Computed values

Calculations on a Pd-for-Pt substitution (site 1 of 2) in RhPt3 in P4/mmm, #123 (+2.4% biaxial strain in the (001) plane, 1/24 doping) with r2SCAN-L (remark: doubtful: it includes the strain energy of another functional's geometry) yield an energy of substitution of 0.03 eV.

Calculations on CrMnNi4 in Amm2, #38 with MEAM (force field) yield a VRH shear modulus G of 69.11 GPa, a Hill-averaged Young's modulus of 183.6 GPa, a max. Γ phonon freq. (computed cell) of 279.1 cm⁻¹, a Poisson's ratio (Hill) of 0.328, a longitudinal sound velocity v_l (polycrystalline) of 5.696 km/s and a transverse acoustic velocity v_T in polycrystalline form of 2.881 km/s.

Calculations on a Hf-for-Ti substitution (site 1 of 3) in Ti5Co3 in P4/mmm, #123 (site fraction 1/20) with r2SCAN yield a unit cell dimension a of 3.006 Å, a c-axis lattice parameter of 12.71 Å, an average nearest-neighbor distance at the 8-coordinate dopant site of 2.646 Å and a volumetric strain based on volume per atom of 1.208 %.

With HISS, we obtain for WSi5C5N in P1, #1 (well-separated dopants) an electronic density of states near the Fermi level (within about 0.4 eV) of 0.220 states/eV per atom.

With PBEsol, we obtain for the (001) AuCu3Al2 surface in I41/amd, #141 (slab thickness = 5.7 Å) (remark: doubtful) a WF of 4.56 eV.

With HSE06, we obtain for a Rh-for-Ag substitution in AgAlO2 (silver aluminium oxide) in Pna21, #33 (site fraction 1/8) a calculated gap between the highest occupied and lowest unoccupied levels of 1.007 eV, a net μ_spin per cell of 2 μ_B and a maximum local spin moment of 1.697 μ_B.

With HSE06, we obtain for a neutral V-on-Cr antisite (site 1 of 2) in Cr2MoVO6 in R3 (40-atom cell) an electronic density of states near the Fermi level (within about 0.4 eV) of 0.004 states/eV per atom, a net μ_spin per cell of 3 μ_B and a maximum local spin moment of 2.384 μ_B.

Calculations on Pd2ZrSi2 in I4/mmm with r2SCAN yield an electronic density of states near the Fermi level (within about 0.4 eV) of 0.474 states/eV per atom, a VRH shear modulus G of 61.70 GPa, a Hill-averaged Young's modulus of 165.4 GPa, a C11 of 222.2 GPa, a C12 of 132.5 GPa and a C13 of 145.7 GPa.

With AM05, we obtain for CuFeCoSn2 in Pmma a magnetization M of 0.25 μ_B/atom.

With r2SCAN-L, we obtain for Pd4Si in Fdd2, #43 (remark: doubtful: it includes the strain energy of another functional's geometry) a formation enthalpy of -0.35 eV atom⁻¹.

Calculations on CaRhSi in P4/nmm, #129 with HSE06 (remark: doubtful: it includes the strain energy of another functional's geometry) yield a formation enthalpy of -0.95 eV atom⁻¹.

Calculations on Hf substituting for Al (6-fold site) in δ-Pd2Al3 in P-3m1 (1 in 27) with PBEsol yield an energy of substitution of 1.02 eV.

With r2SCAN, we obtain for Ru3Ga in P63/mmc (remark: doubtful: the average over energy may be far from the value at the Fermi level itself, and can even change the other way) an electronic density of states near the Fermi level (within about 0.4 eV) of 1.260 states/eV per atom.

Calculations on MnFe2Ge in F-43m, #216 with PET-OMat-S (machine-learned potential) yield a VRH shear modulus G of 48.78 GPa, a Hill-averaged Young's modulus of 120.2 GPa, a C11 of 91.09 GPa, a C12 of 66.83 GPa, a C44 of 111.1 GPa and a Poisson's ratio (Hill) of 0.233.

With PBEsol, we obtain for a neutral Na vacancy defect (site 1 of 3) in Na3HgF6 in R3, #146 (vs. pure elements, 30 atoms/cell) an E_form of 5.60 eV.

With PET-MAD-S 1.6 (machine-learned potential), we obtain for HfNbCN in P3m1, #156 a C44 of 144.4 GPa, a Poisson's ratio (Hill) of 0.227, a longitudinal sound velocity v_l (polycrystalline) of 6.603 km/s, a transverse acoustic velocity v_T in polycrystalline form of 3.922 km/s and a Debye characteristic temperature from elastic data of 573.1 K.